Na2S, thin film exposing the (111) face, thickness ≈ 11 Å, Ag substituted for the outermost Na
functional: MS2
EA: 4.4 eV